Simulation summary

compound; system; method; remark; result
migration of the cyclo[CCHCHCHCH] ligand from Rh(cyclo[CCHCHCHCH])(cod)* onto the Rh(111) surface, leaving Rh(cod)*; cod: 1,5-cyclooctadiene; RPBE//rev-vdW-DF2; -; transition-state energy relative to the adsorbed reactant 0.54 eV
reaction TaH2(Cp)* → TaH(Cp)* + H* on N-terminated ε-TaN(10-11); -; r2SCAN+rVV10//rev-vdW-DF2; "the same calculation in rev-vdW-DF2 missed its lab check; the barrier may be too low, as DFT didn't follow the whole path"; transition-state energy relative to the adsorbed reactant 0.72 eV
bond scission of adsorbed CH3C(CH)O that gives CH3C(C)O* and H* on nickel (111); -; rev-vdW-DF2; this method missed its lab check; transition-state energy relative to the adsorbed reactant 0.61 eV
the reaction SiHCl* → SiH* + Cl* on Mo(321); -; optB88-vdW//rev-vdW-DF2; the same calculation in rev-vdW-DF2 missed its lab check; transition-state energy relative to the adsorbed reactant 0.11 eV
CHNH2* dissociation into NH2* and CH* on Ir(111); -; RPBE//rev-vdW-DF2; -; transition-state energy relative to the adsorbed reactant 1.06 eV
reaction Ru(PhEt)(chd)* → Ru(cyclo[CH2CHCHCHCHCH])(PhEt)* + H* on Ru(0001) precovered with 5.0 O per nm²; 1.59 nm² cell, PhEt: ethylbenzene, chd: 1,3-cyclohexadiene; optB88-vdW//rev-vdW-DF2; the same calculation in rev-vdW-DF2 missed its lab check on clean surfaces' barriers; "transition-state energy relative to the adsorbed reactant 1.33 eV; transition-state destabilisation relative to the clean surface, both energies referenced to the gas (positive = less stable) 0.38 eV"
the reaction CH3CH(CH3)CH3* → CH3CH(CH2)CH3* + H* on Al/Ir-terminated IrAl(110); -; RPBE//rev-vdW-DF2; the reactant is unbound in this method, so this means little; transition-state energy relative to the adsorbed reactant 0.82 eV
the reaction Al(CH3)Cl* → Al(CH3)* + Cl* on Al-terminated Al3Ta(110); -; RPBE//rev-vdW-DF2; the top lies below the separated reactants or products; transition-state energy relative to the adsorbed reactant 0.33 eV
SiH3OCH(CH3)2* dissociation into SiH2OCH(CH3)2* and H* on the Si-terminated C49-TiSi2(021) surface (a < c < b); -; rev-vdW-DF2; "this method missed its lab check; the barrier may be too low, as DFT didn't follow the whole path"; "transition-state energy relative to the adsorbed reactant 0.16 eV; transition-state energy relative to the gas-phase reactant -0.43 eV"
dissociation of adsorbed CH3C(N)NH2 into adsorbed CH3C(N)NH and H on the Al/Co-terminated CoAl(110) surface; -; optB88-vdW//rev-vdW-DF2; the same calculation in rev-vdW-DF2 missed its lab check; transition-state energy relative to the adsorbed reactant 1.00 eV
CH3N(CH)CH2* → CH3NCH2* + CH* on Al-terminated RuAl(100); -; rev-vdW-DF2; this method missed its lab check; transition-state energy relative to the adsorbed reactant 1.01 eV
formation of H* and I* from HI* on Si-terminated tetragonal MoSi2(112) precovered with 14.5 × 10¹⁴ O atoms/cm²; supercell area of 1.24 nm²; RPBE//rev-vdW-DF2; "the surface itself rearranges; the layer has a lower arrangement that the search missed; may include a further rebuilding of the surface"; transition-state energy relative to the adsorbed reactant 0.21 eV